Simulation summary

| Compound | System | Theory | Remark | Result |
|---|---|---|---|---|
| SiO₂(101) (α-cristobalite, 4.9 single silanols/nm²) | reaction Al-O-H* + Sn(NMe2)4 → Al-O-Sn(NMe2)3* + HNMe2 (next cycle's ligand exchange; following O-H* + AlMe3 → O-AlMe2* + CH4 and then O-AlMe2* + H2O → O-AlMe(OH)* + CH4 and then O-AlMe(OH)* + H2O → O-Al(OH)2* + CH4; the grafted Al is bonded to one O and one OH of the surface), 1.63 nm² cell | rev-vdW-DF2//r²SCAN+rVV10 | r2SCAN+rVV10 missed its lab check on barriers; a barrierless path may exist; a lower path may exist; the starting surface has a lower form | reaction barrier with respect to the adsorbed initial state 0.18 eV; ETS relative to the separated reactants -1.33 eV; back-reaction barrier from the surface-bound products 0.59 eV; overall barrier height including desorption, max(Ej − Ei) over all states i and later states j 0.76 eV |
| a free-standing (111) film of 6 cation layers cut from monoclinic (P21/c) HfO2 | bare, doped with 2 N for O and 1 O vacancy per 49 Å² cell, dopants in the middle layers | r²SCAN on r²SCAN+rVV10 geometries | not checked against measurements | E_sol (NH₃ in, H₂O out) 3.318 eV per N; absolute change on doping in the vacuum-level difference between the two faces 0.02 eV |